Simulation summary

MgIn2Te4 (I-4), face: (1 1 0) | r2SCAN+rVV10 | surface energy of the lowest termination of (110): 0.46 J/m²